Simulation summary

Within harmonic transition-state theory on optB88-vdW//rev-vdW-DF2, CH3CH2CHCH2* dissociation to CH3CHCHCH2* + H* at the (100) surface of iridium (remark: the same calculation in rev-vdW-DF2 missed its lab check on barriers) is found to have a 200 °C forward rate constant, log10(k/s⁻¹) of 9.3, a 300 °C forward rate constant, log10(k/s⁻¹) of 9.8, a 400 °C forward rate constant, log10(k/s⁻¹) of 10.2, a log10 of the reverse rate coefficient in s⁻¹ per surface site at 300 °C, for unit coverages of the reacting species of 4.3 and a log₁₀ of the surface reaction probability per collision from the gas phase at 300 °C of 0.0. the loss of one F atom from adsorbed MoF5 to the Mo(110) surface, leaving MoF4* and F*, at a fluorine precoverage of 10.7 atoms per nm² (surface cell area 1.12 nm²) was studied in harmonic transition-state theory on r2SCAN+rVV10//rev-vdW-DF2 (remark: the same calculation in rev-vdW-DF2 missed its lab check on clean surfaces' barriers; the layer rearranges into a higher form than its reference, and a lower one may exist; an adsorbed state may be short-lived; it may split as it lands; the layer has a lower arrangement that the search missed; may be too fast, as any rise to the separated fragments isn't counted), where its 200 °C forward rate constant, log10(k/s⁻¹) equals 10.1, its 300 °C forward rate constant, log10(k/s⁻¹) equals 10.5 and its 400 °C forward rate constant, log10(k/s⁻¹) equals 10.8.